First-principles data

[MACE-MPA-0 (machine-learned potential)] CsKGe2Cl6 in P4/mmm: formation energy from the elements = -1.41 eV/atom